Calculated properties

Within r2SCAN+rVV10, the band of the O-H stretch of weakly hydrogen-bonded OH bonded to Si (the 2nd highest in wavenumber of 3 such; one mode per cell) at the reacting site after the step Hf-O-H* + TiCl4 → Hf-O-TiCl3* + HCl (earlier: HfCl4 binds at O-H and loses Cl as HCl, then H2O replaces the grafted group's Cl with OH, releasing HCl (three times)) on α-cristobalite SiO2(101) with 4.9 single silanols per nm² (1.6 nm² cell) (remark: such values missed their lab check in r2SCAN+rVV10; the product may have lower forms; rough for a hydrogen-bonded group) is found to have an anharmonic wavenumber estimated from a Morse potential of 3525 cm-1.